1. YAuSe2 (Ama2): DFT-r2SCAN average Bader volume of Y 15.4 Å3, average Bader volume of Au 23.3 Å3, average Bader volume of Se 28.4 Å3
2. Sr2ZnAs2 (P-6m2): r2SCAN+rVV10 C11 93.4 GPa, C12 39.5 GPa, C13 20.7 GPa, C33 58.1 GPa, C44 29.1 GPa
3. TlH2AsO4 (I-42d): DFT-r2SCAN EFG V_zz (Tl) -2.97 ×10²¹ V/m², electric field gradient asymmetry η at the thallium nucleus 0.00, EFG V_zz (H) 0.45 ×10²¹ V/m², electric field gradient asymmetry η at the hydrogen nucleus 0.18, magnitude of e²qQ/h at the H site 0.031 MHz, H NQR frequency ν_NQR (highest line) 0.025 MHz
4. CeTbSe2S (Cmcm): r2SCAN+rVV10 valence band edge splitting ΔE_v between spin channels 0.61 eV, spin splitting between the conduction band edges 0.12 eV
5. Zr4In5Ga2 (P2/m): DFT-r2SCAN average interband contribution to Im(ε) in the 800–2500 nm range 34
6. Mn2Fe2Ru (C2/m), 99Ru Mössbauer spectrum: DFT-r2SCAN Ru IS vs. Ru metal -0.07 mm/s, e²qQ for Ru 0.28 mm/s, EFG V_zz (Ru) 3.61 ×10²¹ V/m², electric field gradient asymmetry η at the ruthenium nucleus 0.43
7. Cs3Be2Cl8 (R-3m): r2SCAN+rVV10 mean atomic volume 29.2 Å3/atom
8. CaLaAg (P-62m): DFT-r2SCAN La 5d electron count per atom (filled states) 2.5, mean energy of the filled lanthanum 5d states measured from the Fermi level -1.07 eV, La 4f electron count per atom (filled states) 0.1, mean energy of the filled lanthanum 4f states measured from the Fermi level -0.94 eV, Ag 4d electron count per atom (filled states) 9.8, mean energy of the filled silver 4d states measured from the Fermi level -5.02 eV